Q: What does GAM give for Li3TaSe2Te2 in Cmm2?
A: The mean atomic volume is 36 Å^3/atom.

Q: What does HSE06+D3 give for SrOBr in C2/m (at 6 GPa)?
A: The mean atomic volume is 20 Å^3/atom.